First-principles data

| Compound | Space group | System | Theory | Remark | Result |
|---|---|---|---|---|---|
| RhSi | Pnma | interstitial Cu | PBEsol on r2SCAN geometries | not checked against measurements | solution energy of Cu relative to bulk Cu 2.00 eV |
| SiH3N(CH3)2 adsorbate on a Ni/Si-terminated NiSi(010) slab (bulk axes b < a < c) | - | - | detailed balance with unit sticking on rev-vdW-DF2 | this method missed its lab check on binding energies; some starts fell apart, so it may be short-lived | log10 of the rate constant for desorption in s⁻¹ at 200 °C 1.1; log10 of the rate constant for desorption in s⁻¹ at 300 °C 4.2; log10 of the rate constant for desorption in s⁻¹ at 400 °C 6.4 |
| Ga-doped polar orthorhombic Hf0.25Zr0.75O2 (Pca2₁) with Ga on 6.25% of cation sites and charge-compensating vacancies on 1.56% of O sites | - | stress-free boundary conditions, one quasirandom Zr23Hf7Ga2O63 simulation cell, whole-cell polarization switching that swaps polar and spacer layers | HSE06 on r2SCAN+rVV10 geometries | not checked against measurements | polarisation switching barrier 32.9 meV per formula unit |
| cleavage of the Ge–Ge bond in Ge(GeH3)(OH)2-GeH3 (Ge cluster model) by F⁻ in aqueous solution | - | 6 added explicit waters, c(etchant) = 1 mol/L, along the associative path | PBE0-D3(BJ)/SMD//B3LYP-D4 | this method missed its lab check; ωB97M-V's barriers for Ge and SiGe are far above those from measured etch rates | Gibbs energy of activation at 25 °C taken as the largest increase from the reactants or any preceding minimum 103.9 kJ/mol; log10 of the pseudo-first-order Eyring rate constant per bond in s⁻¹ at 25 °C and 1 mol/L etchant -5.4 |
| corundum (Al2O3) | - | Cu at an interstitial site (Cu_i), total magnetic moment 1 μB for q = 0 and 0 μB for q = -1, metastable configuration at q = -1 | DFT (r2SCAN) | one charge is never the lowest (negative U); from an extrapolated curve; such barriers missed their lab check, and real ones can be far lower | height of the crossing point above the initial-state minimum in the configuration coordinate diagram, electron capture at q = 0 0.08 eV; ΔEb for e⁻ capture (Marcus), initial charge state 0 0.13 eV |
| zinc-blende AlP | F-43m | Ag on Al's site | hybrid DFT (HSE06) | less sure for a partly filled d or f shell | (+/0) defect level above the top of the valence band 0.25 eV; (+/0) defect level below the bottom of the conduction band 2.03 eV; (0/-) defect level above the top of the valence band 0.88 eV; (0/-) defect level below the bottom of the conduction band 1.40 eV; (-/2-) defect level above the top of the valence band 1.39 eV; (-/2-) defect level below the bottom of the conduction band 0.89 eV |
| indium zinc oxide (amorphous, 1 In per 3 Zn) | - | Zn atom (neighbours O at 1.99, 2.01 and 2.06 Å; H at 1.56 Å; nearest metal Zn at 2.88 Å; 1.56 Å from the defect) at interstitial H (charge -1; as H on metal; nearest metals Zn at 1.6 Å, Zn at 2.4 Å, Zn at 2.4 Å, Zn at 2.7 Å and Zn at 3.2 Å) | LAK ΔSCF on r2SCAN geometries | not checked against measurements; a learned potential made the glass; usually not the lowest form at this charge; includes a lasting rearrangement of the glass; without the cell's charged background, about 0.2 eV higher per unit of positive charge | XPS chemical shift ΔEb of the Zn 2p level relative to its mean in the defect-free film 0.26 eV |
| O monomer on bare InAs(110) | - | - | DFT (PBEsol) | not checked against measurements | Ead, free-atom reference (negative for exothermic adsorption) -4.689 eV |